Simulation summary

Calculations on the B_Si-Cl_C associate in 4H-SiC (4H polytype, charge +1, spin 1/2, on the hexagonal site of C and the quasi-cubic site of Si, about C1 symmetry, nucleus: C with 4 Si at 1.88 to 1.90 Å, 4.4 Å from the atom with the most spin) with r2SCAN on HSE06 geometries (remark: in a test radical the isotropic part was over 25% off the all-electron value) yield an A_iso(¹³C) of 24.2 MHz and a ¹³C anisotropic hyperfine parameter b (A∥ = a + 2b) of 1.49 MHz.
Calculations on Y on C's site in C in Fd-3m (charge 0, spin 1/2, about Cs symmetry, nucleus: C with 4 C at 1.51 to 1.56 Å, 2.19 Å from the atom with the most spin, mean of 2 alike) with HSE06 hybrid DFT yield an A_iso(¹³C) of 29.0 MHz, a ¹³C anisotropic hyperfine parameter b (A∥ = a + 2b) of 2.96 MHz, a net spin within the atom's Voronoi cell of 0.025 electrons, a spin-up minus spin-down s occupation in the atom's PAW sphere of 0.004 electrons and a site-projected net spin of p character (PAW sphere) of 0.013 electrons.